Computed values

hydroxylated α-Al<sub>2</sub>O<sub>3</sub>(0001) with a bridging OH density of 15.3 nm⁻², band of the antisymmetric C-H stretch of CH3 bonded to C (4 modes per cell) at the reacting site after the step O-H* + Hf(MeCp)2Me(OMe) → O-Hf(MeCp)2(OMe)* + CH4, computational cell 1.4 nm² in area | r2SCAN+rVV10 (remark: such values missed their lab check in r2SCAN+rVV10; the product may have lower forms) | intensity-weighted band centre (harmonic): 3061 cm^-1 | ν<sub>anh</sub> (Morse estimate): 2930 cm^-1 | harmonic wavenumber after deuteration (H → D): 2266 cm^-1
a-SiO<sub>2</sub> (4.1 OH/nm²), band of the C-H stretch of CH2 bonded to C and N (the lower in wavenumber of 2 such; one mode per cell) at the reacting site after the step O-H* + Hf(NEtMe)4 → O-Hf(NEtMe)3* + HNEtMe, computational cell 1.5 nm² in area | rev-vdW-DF2 (remark: such values missed their lab check in r2SCAN+rVV10; one small patch, and a learned potential made the glass; the product may have lower forms) | harmonic normal-mode frequency: 2852 cm^-1
hydrogen-terminated Si(001) 2×1 surface, band of the bend of GeH bonded to three Si (2 modes per cell) at the reacting site after the step H* + H* → H2(g) (with one atom from each of two neighbouring top atoms that aren't dimerised (SiH-H and GeH-H); each site atom also has an outer H), computational cell 2.4 nm² in area | rev-vdW-DF2 (remark: the product may have lower forms) | intensity-weighted band centre (harmonic): 541 cm^-1
AlN(10-10) surface with each top-layer Al capped by one NH<sub>2</sub> and each top-layer N by one H, band of the scissor of CH2 bonded to C and N (mixed with the antisymmetric deformation of CH3 bonded to C; antisymmetric deformation of CH3 bonded to N; 3 modes per cell) at the reacting site after the step N-H* + Hf(NEtMe)4 → N-Hf(NEtMe)3* + HNEtMe, computational cell 0.9 nm² in area | PBEsol (remark: the product may have lower forms) | intensity-weighted band centre (harmonic): 1410 cm^-1
B1 MgO, hydrogen–hydrogen complex (H<sub>i</sub>–H<sub>i</sub>), charge 0, C3v symmetry, local vibrational mode: the highest of 4, mainly a stretch of H-H | RPBE at r2SCAN's lattice (remark: the structure may be metastable in r2SCAN; the structure changed as it relaxed; rough, as the stretch pulls hard on its neighbours) | harmonic wavenumber for a supercell of 78 lattice sites with single-k-point sampling: 3549 cm^-1
hydroxylated monoclinic HfO2(-111), with 2.3 terminal OH and 2.3 bridging OH per nm², band of the O-H stretch of hydrogen-bonded OH bonded to two Hf (the lower in wavenumber of 2 such; one mode per cell) at the reacting site after the step O-H* + WF6 → O-WF5* + HF, 1.3 nm² cell | r2SCAN+rVV10 (remark: such values missed their lab check in r2SCAN+rVV10; the product may have lower forms) | harmonic normal-mode frequency: 3383 cm^-1 | harmonic wavenumber after deuteration (H → D): 2464 cm^-1
sinoite (Si<sub>2</sub>N<sub>2</sub>O), nitrogen–fluorine complex (N<sub>O</sub>–F<sub>O</sub>), charge 0, Cs symmetry, local vibrational mode: the 2nd highest of 2, in a phonon gap | PBEsol at r2SCAN's lattice (remark: its lab check passed, but had no case like this; may lie within the host's longitudinal optical band) | mode frequency (harmonic): 790 cm^-1
β-Si3N4(0001) with 6.0 NH2 and 6.0 NH per nm², band of the scissor of NH2 bonded to Si (one mode per cell) at the reacting site after the step N-H* + SiMe3Cl → N-SiMe3* + HCl, 1.5 nm² cell | r2SCAN+rVV10 (remark: such values missed their lab check in r2SCAN+rVV10; the product may have lower forms) | harmonic normal-mode frequency: 1528 cm^-1 | harmonic wavenumber after deuteration (H → D): 1139 cm^-1
monoclinic ZnGaInO<sub>4</sub> (P2/m, no. 10), silicon–aluminum complex (Si<sub>Ga</sub>–Al<sub>Ga</sub>), Ga and Zn ordered in rows, charge +1, C1 but nearly Cs symmetry, local vibrational mode: the 2nd highest of 6 | PBEsol at r2SCAN's lattice (remark: its lab check passed, but had no case like this) | mode frequency (harmonic): 828 cm^-1
gaseous As(OH), name: hydroxoarsenic | ωB97X-D3(BJ) | harmonic vibrational frequency of mode 1 of 3 (ascending order): 711 cm^-1 | harmonic vibrational frequency of mode 2 of 3 (ascending order): 885 cm^-1 | harmonic vibrational frequency of mode 3 of 3 (ascending order): 3863 cm^-1
Cu2O (Pn-3m), N on O's site, charge -1, Td symmetry, local vibrational mode: the only one, 3-fold degenerate | PBEsol at r2SCAN's lattice (remark: its lab check passed, but had no case like this) | mode frequency (harmonic): 693 cm^-1
monoclinic ZrO2 (P21/c), C on O's site next to Ti on Zr's site, charge +2, at a 3-fold site of O, C1 symmetry, local vibrational mode: the only one | r2SCAN (remark: its lab check passed, but had no case like this) | mode frequency (harmonic): 903 cm^-1 | harmonic frequency with ¹³C substituted for ¹²C at the defect C atom: 880 cm^-1
wurtzite GaN (P63mc), Al on Ga's site next to interstitial F, charge +1, Cs symmetry, local vibrational mode: the highest of 7 | PBEsol at r2SCAN's lattice | mode frequency (harmonic): 764 cm^-1
H-terminated Ge(110) (apart from the reaction site), band of the rock of PH2 bonded to Ge (one mode per cell) at the reacting site after the step PH3(g) → PH2* + H* (at two bonded surface atoms (bare Ge and bare Ge)), computational cell 1.4 nm² in area | r2SCAN+rVV10 (remark: the product may have lower forms) | harmonic normal-mode frequency: 665 cm^-1 | harmonic wavenumber after deuteration (H → D): 479 cm^-1
gaseous TeO(OH)⁺, singlet, cation of: hydroxooxotellurium | ωB97X-D3(BJ) | harmonic vibrational frequency of mode 1 of 6 (ascending order): 267 cm^-1 | harmonic vibrational frequency of mode 2 of 6 (ascending order): 510 cm^-1 | harmonic vibrational frequency of mode 3 of 6 (ascending order): 762 cm^-1 | harmonic vibrational frequency of mode 4 of 6 (ascending order): 882 cm^-1 | harmonic vibrational frequency of mode 5 of 6 (ascending order): 1008 cm^-1 | harmonic vibrational frequency of mode 6 of 6 (ascending order): 3714 cm^-1
zinc blende AlAs, silicon–oxygen complex (Si<sub>Al</sub>–O<sub>As</sub>), charge +1, C3v symmetry, local vibrational mode: the 2nd highest of 5, mostly of atoms other than the defect's O and Si | HSE06 at r2SCAN's lattice (remark: may lie within the host's longitudinal optical band) | harmonic wavenumber for a supercell of 64 lattice sites with single-k-point sampling: 411 cm^-1
HfSiO4 (I41/amd), vacancy of O next to interstitial H, charge +1, Cs symmetry, local vibrational mode: the highest of 2, mainly a stretch of Si-H | HSE06 at r2SCAN's lattice (remark: the H fills the vacancy; rough, as the stretch pulls hard on its neighbours) | mode frequency (harmonic): 2050 cm^-1